DFT results

Task: estimate the PET-OMat-S (machine-learned potential) result for cobalt palladium nickel germanide (Co2PdNiGe4) (Pm) (+2% axial strain along [010] at fixed cross-section).
Answer: strain energy per atom 2.594 meV per atom and uniaxial stress σ (positive in tension) 2.880 GPa

Q: What does DFT-PBEsol give for niobium monoarsenide (I41md) (under uniaxial strain of +3.6% in the [001] direction)?
A: The strain energy per atom is 10.47 meV per atom and the uniaxial stress σ (positive in tension) is 5.464 GPa.

Task: estimate the BLYP result for Mg2SO (P4/mmm) (biaxial ε∥ = +1%, (001) plane).
Answer: strain energy per atom 1.684 meV per atom and direction-averaged in-plane stress σip (positive for tension) 1.806 GPa

Task: estimate the DFT-PBEsol result for copper indium gallium oxide (Cu2InGaO4) (P-3m1) (under uniaxial strain of +0.5% in the [0001] direction).
Answer: strain energy per atom 0.319 meV per atom and uniaxial stress σ (positive in tension) 1.631 GPa